C₇H₁₀Se₅ in P1, No. 1; r2SCAN+rVV10 (remark: doubtful); unit-cell edge length b: 7.056 Å; cell length c: 7.239 Å